{"formula": "Au3GaSe4Zn", "sg": "P2/m, No. 10", "xc": "r2SCAN+rVV10", "net magnetic moment [μB/atom]": 0.00}